First-principles data

Crystal  Space group  Case  Theory  Result
Fr2Fe3F8  No. 12  -  r2SCAN+U shifted to the HSE06 gap  refractive index at 589 nm in a direction 33° from the a axis 1.54; RI at 589 nm (14° from the c axis) 1.55; refractive index n_b at 589 nm 1.55
Na2Fe3F8  C2/m  -  r2SCAN+U  NN Fe–F separation 2.03 angstrom; NN Na–F separation 2.23 angstrom
BaSrBiMgO6  No. 216  -  r²SCAN  theoretical electronic band gap E_g with SOC included 0.00 eV
Sr3ScRhO6  R-3c  -  r²SCAN  magnitude of the Sc quadrupole coupling constant 28.5 MHz; highest Sc NQR frequency 6.11 MHz; V_zz at the Rh nucleus 3.02 ×10²¹ V/m²; EFG asymmetry parameter η at the Rh site 0.00; V_zz at the O nucleus 7.24 ×10²¹ V/m²; EFG asymmetry parameter η at the O site 0.13
Sc2ZrRh  No. 44  -  r²SCAN  V_zz at the Zr nucleus 9.57 ×10²¹ V/m²; EFG asymmetry parameter η at the Zr site 0.42; magnitude of the Zr quadrupole coupling constant 40.7 MHz; highest Zr NQR frequency 11.8 MHz; V_zz at the Rh nucleus -10.3 ×10²¹ V/m²; EFG asymmetry parameter η at the Rh site 0.08
Ba3Rh2In4  No. 12  -  r²SCAN  ε_2^inter(3 eV) 7.8; ε_2^inter(5 eV) 5.1
Mg4Rh7Sb6  No. 229  121Sb Mössbauer spectrum  r²SCAN  chemical isomer shift of antimony with respect to InSb 1.68 mm/s; Sb quadrupole coupling constant 0.92 mm/s; V_zz at the Sb nucleus -2.10 ×10²¹ V/m²; EFG asymmetry parameter η at the Sb site 0.00
LaNbN2  No. 62  -  r²SCAN  La 5d partial density of states at the Fermi level per eV per La atom 0.21; La 4f partial density of states at the Fermi level per eV per La atom 0.085; Nb 4d partial density of states at the Fermi level per eV per Nb atom 0.69; N 2p partial density of states at the Fermi level per eV per N atom 0.10